First-principles data

| Compound | Space group | System | Functional | Result |
|---|---|---|---|---|
| MgSiCo2 | Fm-3m | - | PET-OMat-S (machine-learned potential) | mean atomic volume 12 Å^3/atom |
| CrB-type tantalum monoboride | - | (001)-plane biaxial strain: +1% | DFT-LDA | average DOS within approximately ±0.2 eV of the Fermi level 0.218 states/eV per atom; mean carrier speed at the Fermi energy 6.547 10⁵ m/s |
| Ta$_{3}$Si$_{5}$C$_{8}$ | P3m1, no. 156 | - | r²SCAN | density 6.841 g/cm3; mean nearest-neighbour distance 1.938 angstrom; unit-cell edge length a 3.181 angstrom; lattice parameter c 21.59 angstrom; mean distance d$_{avg}$ of the 4 nearest atoms from the Ta site 2.074 angstrom |
| Ba$_{2}$PbWO$_{6}$ | C2/m, no. 12 | - | HSE | calculated bandgap energy 3.0 eV |